Computed values

methyl-terminated amorphous SiO2 with residual OH (2.8 Si-CH3 and 1.4 OH per nm²), a model of SiOCH, (1,3-cyclohexadiene)(methylcyclopentadienyl)iridium adsorbed on a full inhibitor layer of (dimethylamino)trimethylsilane (bound by SiMe3(NMe2) + H* → SiC3H9* + C2H7N; 0.7 per nm²), 1.45 nm² supercell by optB88-vdW//r2SCAN+rVV10 (remark: not checked against measurements; one patch of a glass that a learned potential made; the slab may have a lower form) => molecular adsorption energy (negative if bound) -0.89 eV
bare (100) face of TiN, tris(acetylacetonato)iridium adsorbed, 1.78 nm² supercell by RPBE//r2SCAN+rVV10 (remark: not checked against measurements; the adsorbed molecule has a nearly broken bond) => molecular adsorption energy (negative if bound) 0.75 eV
clean Mo(110), MoF6 adsorbed on a full inhibitor layer of ethanol (bound by EtOH → C2H5O* + ½ H2; 5.9 per nm²), 1.54 nm² supercell by rev-vdW-DF2//r2SCAN+rVV10 (remark: not checked against measurements; the adsorbed precursor is ionized, so this holds only at about one per cell) => molecular adsorption energy (negative if bound) -1.98 eV
O-Ru(EtCp)*-modified a-Al2O3 (7.2 OH per square nanometre), the chemisorbed product of O-H* + Ru(EtCp)(NC4H4) → O-Ru(EtCp)* + pyrrole, H2 adsorbed, 1.11 nm² supercell by HSE06-D3(BJ)//r2SCAN+rVV10 (remark: not checked against measurements; one patch of a glass that a learned potential made; the precursor's own reaction is doubtful; the reference surface relaxed to a lower form; the slab has a lower form) => molecular adsorption energy (negative if bound) -0.28 eV
amorphous HfO2 surface with an OH density of 6.7 nm⁻², trichloro(cyclopentadienyl)hafnium adsorbed on a full inhibitor layer of acetic acid (bound by AcOH + OH* → C2H3O2* + H2O; 6.7 per nm²), 1.19 nm² supercell by ωB97M-V//r2SCAN+rVV10 (remark: not checked against measurements; one patch of a glass that a learned potential made) => molecular adsorption energy (negative if bound) -1.26 eV
clean Pt(111), (1,3-cyclohexadiene)(p-cymene)ruthenium adsorbed, 1.07 nm² supercell by optB88-vdW//r2SCAN+rVV10 (remark: not checked against measurements; crowded by its periodic images; its electronic state is in doubt; the adsorbed molecule has a nearly broken bond) => molecular adsorption energy (negative if bound) -2.83 eV
amorphous InGaZnO4 with 6.9 OH per nm², RuO4 adsorbed, 1.16 nm² cell by r2SCAN+rVV10 (remark: not checked against measurements; one patch of a glass that a learned potential made; the slab has a lower form) => molecular adsorption energy (negative if bound) -0.91 eV
clean W(110), tris(tert-butoxy)(hydroxy)silane adsorbed on a full inhibitor layer of aniline (bound by aniline → C6H6N* + ½ H2; 2.7 per nm²), 1.48 nm² supercell by r2SCAN+rVV10 (remark: not checked against measurements) => molecular adsorption energy (negative if bound) -1.13 eV
bare Cu(111), TiI4 adsorbed on a full inhibitor layer of butanethiol (bound by BuSH → C4H9S* + ½ H2; 6.1 per nm²), less one molecule per cell,, 1.48 nm² cell by optB88-vdW//r2SCAN+rVV10 (remark: not checked against measurements) => molecular adsorption energy (negative if bound) -1.05 eV
clean Ru(0001), H2O adsorbed on a full inhibitor layer of pivalic acid (bound by tBuCOOH → C5H9O2* + ½ H2; 3.8 per nm²), 1.57 nm² supercell by r2SCAN+rVV10 (remark: this method missed its lab check on layers' densities and losses) => molecular adsorption energy (negative if bound) -1.09 eV
β-Si3N4(0001) with 6.0 OH and 6.0 NH per nm², carrying the product of O-H* + Mo(NtBu)2(NMe2)2 → O-Mo(NtBu)2(NMe2)* + HNMe2, H2 adsorbed, 1.50 nm² supercell by rev-vdW-DF2//r2SCAN+rVV10 (remark: not checked against measurements; the precursor's own reaction is doubtful; the slab has a lower form) => molecular adsorption energy (negative if bound) -0.11 eV